Calculated properties

compound, symmetry, system, method, remark, result
hydroxylated monoclinic HfO2(-111) with 2.3×10¹⁴ cm⁻² terminal and 2.3×10¹⁴ cm⁻² bridging OH groups, -, "reaction O-H* + O-Zr(OH)3* → (O)2Zr(OH)2* + H2O (condensation; following O-H* + ZrCl4 → O-ZrCl3* + HCl and then O-ZrCl3* + H2O → O-ZrCl2(OH)* + HCl and then O-ZrCl2(OH)* + H2O → O-ZrCl(OH)2* + HCl and then O-ZrCl(OH)2* + H2O → O-Zr(OH)3* + HCl; the grafted Zr is bonded to two O and one OH of the surface), surface supercell of 1.31 nm²", HSE06-D3(BJ)//r2SCAN+rVV10, not checked against measurements, ΔE_rxn (separated products) 2.06 eV; reaction energy to the separated products at the best site found 1.81 eV; energy of reaction to the adsorbed products (desorption not included) 0.84 eV; E_des (product) 1.22 eV
RhAl, Pm-3m, "V migration by the vacancy mechanism, on Al's site, paired with a vacancy of Al", RPBE on r2SCAN geometries, not checked against measurements; activation energies built on it missed their lab check, "3D migration barrier 2.56 eV; maximum saddle-point energy of the dopant-moving jumps, with the lowest dopant–vacancy pair as zero 2.56 eV"
Al7BN8, No. 8, "Ir on the Al site, chemically ordered alloy, 4b site, 4 N neighbors, mean bond length 1.90 Å", r²SCAN, -, minimum Ir–N interatomic distance in charge state -4 2.11 angstrom; iridium displacement from the lattice site in the -4 charge state 0.67 angstrom
InGaZnO4 (amorphous), -, "In atom (bonded to 5 O; 3.04 Å from the defect) at an O vacancy with one H 2.3 Å away (charge +1; as H on metal; the missing O was bonded to 1 In, 1 Ga and 2 Zn; the metals nearest to the vacant site are Ga at 2.0 Å, Zn at 2.2 Å, Zn at 2.4 Å, In at 3.0 Å and Ga at 3.1 Å)", r²SCAN, "not checked against measurements; a learned potential made the glass; without the cell's charged background, about 0.2 eV higher per unit of positive charge; with the core hole its sign may differ", "In 1s binding energy shift in the initial-state approximation, relative to the In mean in the pristine film -0.08 eV; initial-state indium 1s core-electron binding energy minus that of the same atom without the defect 0.26 eV"
4H-SiC, -, "O on the C site paired with a C vacancy, C(h) and C(k) sites, total magnetization 1 μ_B (q = +1) and 0 μ_B (q = 0)", HISS, this method missed its lab check, (+1/0) level relative to the valence band maximum 2.03 eV; (+1/0) level's depth below the conduction band minimum 1.65 eV
[Ag(C3H2O4)2]3− in water, -, "linear, singlet, ligand bound by 2 carboxyl O; ligand, in any protonation state: malonate", B3LYP-D4/C-PCM with 12 explicit outer waters, -, average Ag–O bond distance for coordinated carboxy groups 2.135 angstrom; number of solute–outer water hydrogen bonds with the solute as donor 0.00; number of H-bonds accepted from outer-shell waters 13
m-ZrO2, -, "Nb on the Zr site paired with Sc on the Zr site, charge +1, spin 1/2, about C1 symmetry, nucleus: Zr with 7 O at 2.04 to 2.27 Å, 2.18 Å from the atom with the most spin", HSE, "a lower, rearranged state exists", ∫(ρ↑ − ρ↓) dV over the atom's Voronoi cell -0.012 electrons; PAW-sphere s spin population of the atom -0.003 electrons; net p-electron spin within the atom's projector augmented-wave sphere -0.001 electrons; N_d↑ − N_d↓ in the atom's PAW sphere -0.010 electrons
the reaction H2* → 2 H* on Si-terminated PtSi(011) (axes b < a < c) precovered with 12.7 Pt per nm², -, 1.58 nm² cell, harmonic transition-state theory on rev-vdW-DF2, this method missed its lab check on clean surfaces' barriers; the surface itself rearranges; the layer rearranges into a lower form than its reference; it may split as it lands; the layer has a lower arrangement that the search missed; counts from the reactant's rearranged layer; the layer is metastable, "log10(k_1/s⁻¹), forward step, T = 200 °C 13.0; log10(k_1/s⁻¹), forward step, T = 300 °C 13.1; log10(k_1/s⁻¹), forward step, T = 400 °C 13.1"